Ti3PtSi4 (space group Pm) (uniaxially strained by -1.5% along [001]) was studied in r2SCAN, where its lattice constant a equals 4.944 Å, its lattice constant b equals 3.732 Å, its lattice constant c equals 6.361 Å, its density equals 6.384 g/cm³, its mean distance to the nearest neighbour equals 2.470 Å and its shortest distance from Ti to its first shell of neighbours equals 2.501 Å.